GGA-PBE predicts that hexagonal CaAuSb (space group P6_3mc) has a density of 7.86 g/cm³, an energy above competing phases of -141 meV/atom, a cohesive energy of 3.37 eV/atom and a states at Fermi level of 0.03 per eV per atom.

r²SCAN gives tetragonal LiInSiTe4 (space group I-4) a density of 4.57 g/cm³, an energy above competing phases of 12 meV/atom and a cohesive energy of 3.01 eV/atom.

r²SCAN predicts that trigonal Be4UN4 (space group P-3m1) has a density of 7.13 g/cm³, an energy above competing phases of 328 meV/atom, a cohesive energy of 5.42 eV/atom and a states at Fermi level of 0.23 per eV per atom.

r2SCAN+rVV10 gives cubic GdMg3 (space group Fm-3m) a density of 3.91 g/cm³, an energy above competing phases of -19 meV/atom, a cohesive energy of 2.53 eV/atom and a states at Fermi level of 0.36 per eV per atom.

r²SCAN gives orthorhombic UPtGe (space group Imm2) a density of 13.96 g/cm³, an energy above competing phases of -104 meV/atom, a cohesive energy of 5.88 eV/atom and a states at Fermi level of 0.47 per eV per atom.

r2SCAN+U+rVV10 gives CsFeI4 (space group I-4) a density of 4.52 g/cm³ and an energy above competing phases of 28 meV/atom.

r²SCAN predicts that orthorhombic Ba2Mn2SbAs3 (space group Imm2) has a density of 5.64 g/cm³, an energy above competing phases of 11 meV/atom and a cohesive energy of 3.67 eV/atom.

r²SCAN predicts that Li2Cu5S5 (space group P3m1) has a density of 4.34 g/cm³, an energy above competing phases of 33 meV/atom, a cohesive energy of 3.67 eV/atom and a states at Fermi level of 0.51 per eV per atom.

r²SCAN predicts that orthorhombic Ba2Mn3CoAs4 (space group Ibam) has a density of 5.83 g/cm³, an energy above competing phases of 41 meV/atom, a cohesive energy of 3.86 eV/atom and a states at Fermi level of 0.12 per eV per atom.

r²SCAN gives rhombohedral Cu2NiO4 (space group R3m) a density of 6.04 g/cm³, an energy above competing phases of 50 meV/atom, a cohesive energy of 4.19 eV/atom and a states at Fermi level of 0.26 per eV per atom.

r2SCAN+rVV10 gives ThGeF8 (space group Cmcm) a density of 4.99 g/cm³, an energy above competing phases of 20 meV/atom and a cohesive energy of 5.24 eV/atom.

r²SCAN predicts that TiV2H4 (space group I4/mmm) has a density of 4.86 g/cm³, an energy above competing phases of 23 meV/atom, a cohesive energy of 3.68 eV/atom and a states at Fermi level of 0.22 per eV per atom.

GGA-PBE predicts that tetragonal CoSn2 (space group I4/mcm) has a density of 8.82 g/cm³, an energy above competing phases of 16 meV/atom, a cohesive energy of 3.83 eV/atom and a states at Fermi level of 0.54 per eV per atom.

r²SCAN predicts that tetragonal RbAgF3 (space group I4/mcm) has a density of 5.03 g/cm³, an energy above competing phases of -32 meV/atom, a cohesive energy of 3.32 eV/atom and a states at Fermi level of 0.22 per eV per atom.

r²SCAN gives hexagonal BaCdGe (space group P6_3/mmc) a density of 5.83 g/cm³, an energy above competing phases of -57 meV/atom, a cohesive energy of 2.91 eV/atom and a states at Fermi level of 0.09 per eV per atom.

GGA-PBE gives rhombohedral LuAl(BO3)2 (space group R-3) a density of 5.44 g/cm³, an energy above competing phases of 9 meV/atom and a cohesive energy of 6.76 eV/atom.